Task: estimate the HSE06 with spin-orbit coupling result for CuHgZnAlTe4 in Pc.
Answer: excess of the least direct gap over the band gap by HSE06 with spin-orbit coupling 0.00 eV and narrowing of HSE06's band gap by spin-orbit coupling 0.25 eV

Task: estimate the r2SCAN+rVV10 result for the nickel scandium iodide NiSc7I12 in R-3, rhombohedral.
Answer: shear modulus 18 GPa and Young's modulus 43 GPa

Q: What does r2SCAN, from the elastic constants give for the thorium aluminum carbide ThAl4C4 in I4/m, tetragonal?
A: The longitudinal sound speed of a polycrystal is 7.52 km/s, the shear sound speed of a polycrystal is 4.45 km/s and the Debye temperature from the elastic constants is 630 K.

Q: What does DD-r2SCANH with spin-orbit coupling give for LiZnSnSbO6 in Pnn2?
A: The excess of the least direct gap over the band gap by DD-r2SCANH is 0.05 eV.

Task: estimate the r2SCAN result for Sc13Ru7IrPt6Si in P1.
Answer: density 9.69 g/cm³, energy above competing phases 51 meV/atom, cohesive energy 6.06 eV/atom and states at Fermi level 0.20 per eV per atom

Task: estimate the r2SCANh result for the rubidium lanthanum gold sulfide Rb3La2AuS4 in R-3m, rhombohedral.
Answer: calculated band gap 2.95 eV

Q: What does G0W0 with spin-orbit coupling give for Cs2SeS in P21/c, monoclinic?
A: The calculated band gap is 3.72 eV.

Q: What does r2SCAN give for the (10-10) surface of SbSi3N3 in P63mc?
A: The semilocal ionisation energy is 5.39 eV and the semilocal electron affinity is 3.56 eV.

Q: What does r2SCAN give for FeSi16H12 in P-1?
A: The volume is 17.7 Å³ per atom.

Q: What does r2SCAN+U give for the (100) surface plane of copper beryllium oxide CuBeO2 in P42/mmc, tetragonal?
A: The surface energy is 1.37 J/m².

Task: estimate the r2SCAN+rVV10 result for HgZn2BeTe4 in I-42m.
Answer: shear modulus 25 GPa and Young's modulus 65 GPa

Q: What does r2SCAN+rVV10 give for Sc2TeSe2 in Fdd2, orthorhombic?
A: The density is 4.85 g/cm³, the energy above competing phases is 17 meV/atom and the cohesive energy is 5.05 eV/atom.